compound & space group & case & theory & remark & result & measured \\
\hline
In2O3 & Pbcn & - & r2SCAN meta-GGA & - & calculated minimum vertical band gap 1.551 eV & In2O3 (cubic, Ia-3): band gap = 2.8 eV \\
Mn3Ir & P6_3/mmc & - & MACE-MPA-0 (machine-learned potential) & - & average volume per atom 11.8 A^3/atom & - \\
Li3Ni4NbO8 & C2/m & in the ferromagnetic phase & GGA-PBE & - & N(E) within ~0.4 eV of E_F 0.275 states/eV per atom; spin polarization P close to the Fermi level -8.68 %; maximum local spin moment 1.519 μ_B & - \\
Ta2NbN3 & P-3m1 & - & PW91 & - & N(E) within ~0.4 eV of E_F 0.272 states/eV per atom & - \\
CsCl-type LiAg & Pm-3m & -2% uniaxial strain along [110] & GGA-PBEsol & without LO-TO splitting & highest Γ-point phonon frequency 348 1/cm & - \\
HgZn2SeTe2 & P3m1 & - & PET-OMAD-S (machine-learned potential) & without LO-TO splitting & highest Γ-point phonon frequency 214 1/cm & - \\
ScAlN2 & P4/mmm & +3% shear strain between [100] and [001] & GW (G0W0@PBE) & - & calculated minimum vertical band gap 1.711 eV & - \\
BAl2P2As & Imm2 & - & GGA-PBEsol & - & ΔE_f -0.32 eV atom⁻¹ & - \\